Simulation summary

## Y3RhPt2In2Ge [Amm2]
r2SCAN results
average Bader volume of Y: 14.9 Å3
average Bader volume of Rh: 21.6 Å3
average Bader volume of Pt: 28.0 Å3
average Bader volume of In: 22.4 Å3
average Bader volume of Ge: 19.4 Å3

## CuRb₆Si₂O₈ [P1̄]
r2SCAN results
cell volume per atom: 19 Å3/atom

## Y₂TeS₂ [P3̄m1]
r²SCAN+rVV10 results
average Bader volume of Y: 15.4 Å3
average Bader volume of Te: 43.1 Å3
average Bader volume of S: 28.8 Å3

## Ni₃FeCa₂Ge₄ [P4̄m2]
r2SCAN results
largest sphere-integrated spin magnetisation: 2.62 Bohr magnetons

## AgNpO4 [P21/c]
r2SCAN results
minimum Np–O interatomic distance: 1.84 Å
minimum Ag–O interatomic distance: 2.29 Å

## ZnCuBa₂ [Amm2]
r2SCAN results
average Bader volume of Ba: 36.5 Å3
average Bader volume of Cu: 33.0 Å3
average Bader volume of Zn: 33.2 Å3

## AuPdRhTi [Pmmm]
r2SCAN results
C_abs/V of a small sphere in water (400–700 nm): 7.8 μm²/μm³
C_abs/V of a small sphere in water (700–1350 nm): 1.7 μm²/μm³

## lithium zinc germanate [Pmn2₁]
r2SCAN results
energy offset between the first and second valence bands: 0.00 eV